At the r²SCAN level, Hf₄TaN₄ (I4/m) shows a r.m.s. velocity on the Fermi surface of 5.00 10⁵ m/s, an intraband plasma frequency for a-axis polarisation of 4.05 eV, a plasma energy along the b direction of 4.05 eV and a plasma energy along the c direction of 2.90 eV.
According to r²SCAN, Er₄Os₇Ge₆ (Im3̄m) has a mass density of 14.22 g/cm³, a formation energy ΔEcp relative to the most competing phases of 15 meV atom⁻¹ and a total density of states (TDOS) at EF of 0.88 per eV per atom.